- HfCo<sub>2</sub>Al<sub>5</sub> [I4/mmm], Au<sub>Co</sub>, 1-in-8 replacement: PBEsol substitution energy 0.7 eV
- MgCd4ZnTe6 [P3m1], Tl substituting for Cd (site 3 of 4), 1 in 12: r2SCAN (remark: doubtful) net spin moment of the cell 0.333 μB, largest spin moment on one atom 0.058 μB
- Ag2BrI [P63mc], sheet, 1 layer: LDA (remark: doubtful) electron affinity 4.7 eV
- Cd<sub>3</sub>Zn<sub>2</sub>TeSe<sub>4</sub> [Cm]: GAM formation energy -0.5 eV/atom
- MgPt2Al [I4/mmm], (100) surface, 4.1 Å film: HSE06 (remark: doubtful: it includes the strain energy of another functional's geometry) surface energy 1.4 J/m2
- Hf<sub>2</sub>WSi<sub>3</sub>C<sub>6</sub> [P3m1]: r2SCAN lattice constant a 3.259 Å, lattice constant c 16.39 Å
- Ti2RuB2 [P4/mbm], (100) surface, 11.6 Å film: LDA (remark: doubtful: it includes the strain energy of another functional's geometry) surface energy 4.0 J/m2
- ordered Ba<sub>2.5</sub>Ca<sub>0.5</sub>Mg<sub>2</sub> [P4/mmm], In<sub>Mg</sub> (site 2 of 2), 1-in-16 replacement: WC density of states within about 0.4 eV of the Fermi level 0.958 states/eV per atom